polar orthorhombic (Pca21) HfO2 with uncompensated vacancies on 3.12% of the O sites ((111) film at +2% biaxial strain, Hf32O62 cell, uniform polarization reversal through the tetragonal structure) was studied in HSE06 on r2SCAN+rVV10 geometries (remark: not checked against measurements; the tetragonal structure is distorted), where its switching barrier equals 65.5 meV per formula unit. Within r2SCAN+rVV10, Pca2₁ Hf0.75Zr0.25O2 with 6.25% Mg on cation sites, compensated by vacancies on 3.12% of O sites (stress-free cell, one SQS of composition Hf23Zr7Mg2O62, uniform +P to -P reversal, polar ↔ spacer layers) (remark: not checked against measurements) is found to have a switching barrier of 59.1 meV per formula unit, an energy of the reversed state relative to the start, with the dopants left in place of 38.6 meV per formula unit and a spontaneous polarization (half the charge switched along c) of 45.6 μC/cm². Within LDA, polar orthorhombic (Pca21) ZrO2 with Ba on 6.25% of the cation sites and compensating vacancies on 3.12% of the O sites ((111) film at +2% biaxial strain, one quasi-random Zr30Ba2O62 cell, uniform polarization reversal with oxygen crossing the cation planes, through Pbcm) (remark: not checked against measurements; the polar phase is strongly distorted) is found to have a switching barrier of 137.5 meV per formula unit, an energy of the reversed state relative to the start, with the dopants left in place of 10.5 meV per formula unit and a spontaneous polarization (half the charge switched along c) of 75.7 μC/cm². Within GGA-PBEsol, Pca2₁ HfO2 with 6.25% Gd on cation sites, compensated by vacancies on 1.56% of O sites ((001)-oriented film at +2% epitaxial strain, biaxial, one Hf30Gd2O63 special quasirandom structure, uniform switching through the Pbcm phase, oxygen ions passing through the cation planes) (remark: not checked against measurements) is found to have a switching barrier of 165.2 meV per formula unit, an energy of the reversed state relative to the start, with the dopants left in place of 4.3 meV per formula unit and a spontaneous polarization (half the charge switched along c) of 69.3 μC/cm².